Computed values

## PtZn8 (I4/mmm)
DFT (r2SCAN) results
Bader volume averaged over Pt sites: 20.3 Å^3
Bader volume averaged over Zn sites: 13.2 Å^3

## ScAu3Al2 (P63/mmc, No. 194)
DFT (r2SCAN) results
Bader volume averaged over Sc sites: 11.4 Å^3
Bader volume averaged over Au sites: 25.9 Å^3
Bader volume averaged over Al sites: 8.2 Å^3

## NiPd3Se6 (R3, No. 146)
DFT (r2SCAN) results
Bader volume averaged over Ni sites: 11.1 Å^3
Bader volume averaged over Pd sites: 16.3 Å^3
Bader volume averaged over Se sites: 22.8 Å^3

## Cs3SbO4 (Pnma, No. 62)
r2SCAN+rVV10 results
Bader volume averaged over Cs sites: 35.4 Å^3
Bader volume averaged over Sb sites: 13.1 Å^3
Bader volume averaged over O sites: 19.1 Å^3

## Ca7Ge6 (Pnma)
DFT (r2SCAN) results
Bader volume averaged over Ca sites: 15.4 Å^3
Bader volume averaged over Ge sites: 37.5 Å^3

## Hf2Rh3Sn2 (R3m)
DFT (r2SCAN) results
Bader volume averaged over Hf sites: 13.9 Å^3
Bader volume averaged over Rh sites: 20.1 Å^3
Bader volume averaged over Sn sites: 20.3 Å^3

## Y(SeH)Se (Pmn21, No. 31)
r2SCAN+rVV10 results
Bader volume averaged over Y sites: 15.3 Å^3
Bader volume averaged over H sites: 7.7 Å^3
Bader volume averaged over Se sites: 36.8 Å^3

## Nb3Cu3C (Fd-3m)
DFT (r2SCAN) results
Bader volume averaged over Nb sites: 14.3 Å^3
Bader volume averaged over Cu sites: 13.9 Å^3
Bader volume averaged over C sites: 10.9 Å^3

## MgGa2 (Cmmm, No. 65)
DFT (r2SCAN) results
Bader volume averaged over Mg sites: 6.5 Å^3
Bader volume averaged over Ga sites: 23.8 Å^3

## Eu5O4(SeO3)2Br3 (C2/m, No. 12)
DFT (r2SCAN) results
Bader volume averaged over Eu sites: 15.6 Å^3
Bader volume averaged over Se sites: 15.1 Å^3
Bader volume averaged over Br sites: 35.8 Å^3
Bader volume averaged over O sites: 13.6 Å^3

## C9H7NO (P21/c, No. 14)
r2SCAN+rVV10 results
Bader volume averaged over C sites: 10.5 Å^3
Bader volume averaged over H sites: 5.7 Å^3
Bader volume averaged over O sites: 16.4 Å^3
Bader volume averaged over N sites: 21.3 Å^3

## Ni5AuAl6 (Cmmm, No. 65)
DFT (r2SCAN) results
Bader volume averaged over Ni sites: 17.6 Å^3
Bader volume averaged over Au sites: 24.8 Å^3
Bader volume averaged over Al sites: 6.1 Å^3

## BaNdFe2O5 (P4/mmm, No. 123)
r2SCAN+U results
Bader volume averaged over Ba sites: 21.9 Å^3
Bader volume averaged over Nd sites: 15.5 Å^3
Bader volume averaged over Fe sites: 9.5 Å^3
Bader volume averaged over O sites: 12.7 Å^3

## La5Co2Pt (I4/mcm)
DFT (r2SCAN) results
Bader volume averaged over La sites: 25.2 Å^3
Bader volume averaged over Co sites: 21.4 Å^3
Bader volume averaged over Pt sites: 34.6 Å^3

## LaCu3Ru4O12 (Im-3)
DFT (r2SCAN) results
Bader volume averaged over La sites: 15.8 Å^3
Bader volume averaged over Cu sites: 9.5 Å^3
Bader volume averaged over Ru sites: 10.7 Å^3
Bader volume averaged over O sites: 10.1 Å^3

## Hf4Ni3Ir (Pmm2, No. 25)
DFT (r2SCAN) results
Bader volume averaged over Hf sites: 14.0 Å^3
Bader volume averaged over Ni sites: 17.7 Å^3
Bader volume averaged over Ir sites: 23.4 Å^3